Calculated properties

| formula | symmetry | system | theory | calculated direct gap E$_{g}$,dir [eV] |
|---|---|---|---|---|
| AsSe2 | C2/m | sheet, 1 layer | HSE12s | 2.190 |
| Pb$_{6}$S$_{5}$Te(110) slab | No. 10 | 11.0 Å film | HSEsol+SOC | 0.876 |
| lunar caustic(001) slab | No. 18 | 20.4 Å film | HSE | 4.010 |
| KAg$_{2}$PSe$_{4}$(100) slab | No. 121 | 13.7 Å film | DFT-LDA | 0.685 |
| ordered Cd$_{0.5}$Zn$_{0.5}$S(110) slab | No. 31 | 3.4 Å film | HSE | 3.393 |
| SbSeCl | No. 12 | two-dimensional (2D) nanosheet, 2 layers | HSE06+D3 | 1.868 |
| ordered In$_{0.5}$Ga$_{0.5}$P$_{0.75}$As$_{0.25}$(11-20) slab | No. 156 | 6.0 Å film | r²SCAN | 1.304 |
| ordered Ga$_{0.25}$Al$_{0.75}$As$_{0.75}$Sb$_{0.25}$(11-20) slab | No. 156 | 6.1 Å film | HSE | 1.289 |